Calculated properties

crystal & symmetry & case & method & remark & result \\
\hline
SiO2 & P41212 & α-cristobalite structure, in tension along [001], other stresses relaxed & PBEsol & the same calculation in r2SCAN missed its lab check; in r2SCAN an instability sets in before the peak & ideal strength in tension (first peak of the true stress vs. strain curve) 54.6 GPa \\
SrF2 (strontium fluoride) & Fm-3m, No. 225 & fluorite-type structure, in tension along [100], other stresses relaxed & r2SCAN & this method missed its lab check; in r2SCAN an instability sets in before the peak & ideal strength in tension (first peak of the true stress vs. strain curve) 35.0 GPa; σ_ideal/E 0.346 \\